Calculated properties

Formula; Symmetry; System; Method; Remark; Result
Ni₂Al₃; No. 164; C interstitial (Cᵢ), most stable site, C next to 1 Ni and 4 Al, C taken from CH4 with release of H2; PBEsol on rescaled r2SCAN geometries; not checked against measurements; "E_sol (no ZPE) 4.17 eV; E_sol incl. r2SCAN ZPE 3.63 eV"
transition state 2 of the aqueous-phase Ge(OH)₃-OGeH₃ + H₃PO₄ reaction (Ge–O scission, cluster model of GeO₂); -; "3 further explicit waters, etchant at 1 mol/L, associative path; at this point: H transfer"; ωB97M-V/SMD//B3LYP-D4; -; "WBI(Ge–O_leaving) 0.60; IAO atomic charge at the Ge centre 1.74 e; leaving-oxygen IAO charge -0.82 e"
porous OSG (SiCOH) network of composition Si₂₇C₁₈O₄₅H₅₄ with three Si atoms for every two methyl groups; -; reaction Si-CH3 + HF → Si-F + CH4 of one molecule with one Si-CH3 bond, at one 1.84 Å bond picked as typical, with the attacked Si bonded to 3 O and 1 C, and the leaving C to 3 H and 1 Si at angles of 111°, 111° and 111° to the bond, with the molecule beside it, before it reacts; r2SCAN+rVV10; the glass is a bond-switching model; "atoms-in-molecules (AIM) charge on the Si undergoing attack 3.14 e; leaving C Bader charge -0.82 e; q_Bader(F of the molecule) -0.79 e; q_Bader(transferred H) 0.73 e"
monoclinic HfO₂(1̄11) hydroxylated to 2.3 bridged and 2.3 terminal OH groups/nm²; -; "Br atom (in Br2HHfO; bonded to Hf, and to Hf of the surface; one of 2 alike) of the adsorbed product of the step O-HfBr3* + H2O → O-HfBr2(OH)* + HBr (earlier: HfBr4 binds at O-H and loses Br as HBr), coverage 0.76 per nm²"; r2SCAN+rVV10; the product may have lower forms; "internuclear distance of the bromine-hafnium bond 2.74 Å; Br(adsorbate)-Hf(surface) bond distance 2.95 Å; vertical offset Δz from the highest non-H atom of the pre-adsorption surface 1.1 Å"
nitrogen substituting for oxygen in amorphous indium gallium zinc oxide (In:Ga:Zn = 1:3:2); -; at an O site originally bonded to Ga at 1.82 Å, Ga at 1.83 Å, Zn at 1.99 Å, Fermi level at the conduction band minimum, against ½N2 and ½O2; HSE; "a learned potential made the glass; not checked against measurements, and a related check on crystals missed; one site in one model"; "defect formation energy, q = +1 5.97 eV; defect formation energy, q = -1 3.51 eV"
gaseous iPrCpH; -; name: 1-isopropylcyclopentadiene; binary-encounter-Bethe (BEB) theory on Hartree-Fock orbitals with an ωB97M-V threshold; -; σ_max (total electron-impact ionization) 18.9 Å²
reaction CH₃CH₂CH₂CH* → CH₃CH₂CH₂C* + H* on Ru/Si-terminated CsCl-type RuSi(110); -; -; harmonic transition-state theory on r2SCAN+rVV10//rev-vdW-DF2; the same calculation in rev-vdW-DF2 missed its lab check on barriers; "base-10 logarithm of the forward reaction rate constant in s⁻¹ at 200 °C 11.5; base-10 logarithm of the forward reaction rate constant in s⁻¹ at 300 °C 11.8; base-10 logarithm of the forward reaction rate constant in s⁻¹ at 400 °C 12.0; 300 °C reverse rate constant per site at unit coverages, log10(k/s⁻¹) 10.0"
gas-phase dissociation SiEtCl3⁺ → SiEtCl2 + Cl⁺; -; -; ωB97M-V//ωB97X-D3(BJ); not checked against measurements; dissociation energy at 0 K 7.74 eV
gas-phase reaction BH3 + HF → BH2F + H2; -; -; transition-state theory on r2SCAN-D4//PBE0-D3(BJ); "not checked against measurements; the barrier from the reactants' complex may be much higher"; "common logarithm of the pseudo-unimolecular rate constant in s⁻¹ at 200 °C with the co-reactant at 100 Pa 2.0; common logarithm of the pseudo-unimolecular rate constant in s⁻¹ at 300 °C with the co-reactant at 100 Pa 2.3; common logarithm of the pseudo-unimolecular rate constant in s⁻¹ at 400 °C with the co-reactant at 100 Pa 2.5"
Si_S defect in a free-standing 1T-HfS₂ monolayer; -; -; HSE; "a lower bound, as the guest's own compounds aren't counted; not checked against measurements"; "formation energy in charge state 0, Hf-rich conditions, with Si in equilibrium with diamond-structure Si 2.60 eV; formation energy in charge state 0, S-rich conditions, with Si in equilibrium with diamond-structure Si 5.26 eV"
the gas-phase dissociative ionization e⁻ + AlH2F → AlHF + H⁺ + 2 e⁻; -; -; B2GP-PLYP-D3(BJ)//ωB97X-D3(BJ); not checked against measurements; minimum energy thermochemically required for the reaction at 0 K 17.08 eV
low-density non-crystalline InGaZnO₄ (mass density 4.75 g/cm³); -; "O atom (bonded to 1 In and 2 Ga; 3.18 Å from the defect) at interstitial H (charge -1; as H on metal; nearest metals In at 1.9 Å, Zn at 1.9 Å, In at 2.3 Å, Ga at 3.1 Å and In at 3.3 Å)"; r²SCAN; "such values missed their lab check; a learned potential made the glass; usually not the lowest form at this charge; includes a lasting rearrangement of the glass"; "C_Q (e²qQ/h) of ¹⁷O 6.07 MHz; η (EFG) 0.26"
CF⁺ + CH + 2e⁻ channel in electron ionization of gas-phase C₂HF; -; parent molecule: fluoroacetylene; ωB97M-V//ωB97X-D3(BJ); -; minimum energy thermochemically required for the reaction at 0 K 16.56 eV
amorphous phase of In-Ga-Zn-O with 3:1:2 cation stoichiometry; -; O atom (bonded to 1 In and 3 Zn at 1.98 to 2.20 Å), defect-free, quenched sample 3; HSE06 on r2SCAN geometries; "such values missed their lab check; a learned potential made the glass"; C_Q (e²qQ/h) of ¹⁷O -3.26 MHz
P42/nmc-phase ZrO₂ whose cation sites are 6.25% Er and whose O sites are 1.56% vacant, the vacancies compensating the dopant; -; clamped to the polar phase's (001) plane at 0% biaxial strain, in its own lowest orientation, one quasi-random Zr30Er2O63 cell; HSE06 on r2SCAN+rVV10 geometries; "not checked against measurements; 4f levels left out"; calculated energy band gap (counting any defect levels) 5.6 eV
methylated a-SiO₂ (SiOCH model) with 2.8 Si-CH₃ and 1.4 OH per nm²; -; "reaction O-H* + Ta(NMe2)5 → O-Ta(NMe2)4* + HNMe2 (Ta(NMe2)5 = pentakis(dimethylamido)tantalum) at a full inhibitor layer of bis(dimethylamino)dimethylsilane (bound by SiMe2(NMe2)2 + H* → SiC4H12N* + C2H7N; 0.7 per nm²), 1.45 nm² cell, gas at 10 Pa"; transition-state theory on r2SCAN+rVV10; "not checked against measurements; from a constrained structure, not a true saddle; one patch of a glass that a learned potential made; the slab may have a lower form; with estimated vibrations"; "log10 of net reaction events per site per second at 150 °C, disregarding competing reactions -6.2; log10 of net reaction events per site per second at 250 °C, disregarding competing reactions -5.4; log10 of net reaction events per site per second at 350 °C, disregarding competing reactions -4.8"